Simulation summary

DFT-r2SCAN gives Li3DyMg4 in Im-3m a cell volume per atom of 24 Å³/atom.

DFT-HSE06 gives Hg3FeS4 in Pmm2 a calculated band gap E<sub>g</sub> of 1.0 eV.

DFT-r2SCAN gives Rb3Bi2SbF12 in Pna21 (remark: without LO-TO splitting) a highest optical phonon frequency at Γ of 534 cm⁻¹.

DFT-HSE06 predicts that Na2Sn2S3 in I213 has a calculated direct gap E<sub>g</sub>^dir of 1.62 eV.

phonons alone in r2SCAN, at 300 K predicts that V<sub>3</sub>B<sub>4</sub> in Immm has an electron mean free path λ at 300 K (r2SCAN) of 9.8 nm.

DFT-HSE06 gives IrV<sub>3</sub>Lu<sub>4</sub>B<sub>16</sub> in Pm (remark: the magnetic order is undecided) a net magnetic moment μ of 0.0 μB/atom.

G0W0 from r2SCAN, with spin-orbit coupling where it matters, at 300 K gives zinc silicate phase III a G0W0 hole density-of-states effective mass of 2.34 mₑ.

DFT-r2SCAN predicts that Pd<sub>5</sub>BH<sub>4</sub> in C2/m has a bulk elastic modulus of 155 GPa.